[DFT (r2SCAN)] amorphous-phase InGaZnO4, In atom (neighbours O at 2.11, 2.15, 2.17, 2.17, 2.21 and 2.34 Å; nearest metal Zn at 3.06 Å; 5.49 Å from the defect) at an O vacancy holding one H (charge 0; as H on metal; the missing O was bonded to 1 In and 3 Zn; nearest metals In at 1.6 Å, Zn at 2.2 Å, Zn at 2.3 Å, Zn at 3.0 Å and In at 3.2 Å) (remark: not checked against measurements; a learned potential made the glass; it may ionize in a larger cell; this method's Ga and In couplings were 30 to 70% too small in two measured radicals; the isotropic part lacks core polarization; this form is never the stable one in HSE06): isotropic ¹¹⁵In hyperfine coupling = 217 MHz, principal ¹¹⁵In hyperfine value (smallest in size) = 213 MHz, principal ¹¹⁵In hyperfine value (middle in size) = 213 MHz, principal ¹¹⁵In hyperfine value (largest in size) = 225 MHz